## (1 1 3)-oriented Mg7CdTa16O48 surface [Fmmm, #69]
DFT (r2SCAN) results
surface energy γ: 1.49 J/m²

## (1 0 0)-oriented Mg3NiO4 surface [Pm-3m, #221]
r2SCAN+U+rVV10 results
surface energy γ: 1.32 J/m²

## (1 0 0)-oriented Sc6Rh7Al16 surface [Fm-3m, #225]
r2SCAN+rVV10 results
surface energy γ: 2.01 J/m²

## Sc2Nb3Si3 [Cmcm], (100) surface
DFT (r2SCAN) results
surface energy γ: 2.27 J/m²

## β-B2O3 [Cmc21], (100) surface
DFT (r2SCAN) results
surface energy γ: 0.81 J/m²
experiment: B2O3 (phase not stated): mean surface energy = 0.096 J/m² (solid)

## (0 0 1)-oriented Ag2HgSnS4 surface [I-42m, #121]
DFT (r2SCAN) results
surface energy γ: 0.27 J/m²

## (1 0 -1)-oriented ZnMnSi2O6 surface [P21/c, #14]
DFT (r2SCAN) results
surface energy γ: 1.18 J/m²

## (3 2 1)-oriented filled beta-Mn-type Mo3Pt2N surface
DFT (r2SCAN) results
surface energy γ: 2.72 J/m²